Task: estimate the r2SCAN result for a near-interface dangling-bond defect on a Si atom bonded to three O atoms, in SiO2 on (001) silicon (model 3) (3.6 Å into the amorphous SiO2 from interface 2, total charge 0, reaction: Si• + H2O → Si-OH + H) (remark: one path at one site in one model; the released atom ends up bonded, not free; only H's modes are counted; not checked against measurements).
Answer: forward-barrier shift from zero-point motion with hydrogen -0.189 eV, ΔE_ZPE‡ (forward, D) -0.134 eV, zero-point contribution to the barrier of the back reaction with hydrogen -0.103 eV, zero-point correction to the reverse barrier with deuterium -0.073 eV, ZPE correction to ΔE_rxn with ordinary hydrogen (protium) -0.086 eV and zero-point energy contribution to ΔE of reaction, with deuterium -0.061 eV